Computed values

Crystal	Space group	System	Theory	Density of electronic states g(E) within roughly 0.2 eV on either side of the Fermi level [states/eV per atom]	Spin polarization P close to the Fermi level [%]	Highest spin magnetic moment among all atomic sites [μ_B]
Ta2Co3Cu3	No. 8	(010) facet, 3.6 Å thick layer	HSE	0.165	-36.57	1.886